vdW-DF2 run on Hf(NEt2)4 adsorbed on bare W(110), molecular adsorption, coverage 0.67 nm⁻² finished: shortest bond from adsorbate N to surface W = 2.52 angstrom